Computed values

Formula  Space group  Method  Remark  Result
CsCl-type RhZn  -  DFT (PBEsol)  without LO-TO splitting  highest phonon wavenumber at q = 0 (without LO–TO splitting) 234 cm-1
HfTi3Sn2C6  P3m1, trigonal  B1WC  -  calculated minimum direct band gap 1.986 eV
MgZn4SSe4  R3m, rhombohedral  DFT (PBEsol)  -  Debye temperature (elastic) 273.0 K
ZrTiW4Mo6  C2/m  r2SCAN+SOC  -  average DOS within approximately ±0.4 eV of the Fermi level 0.604 states/eV per atom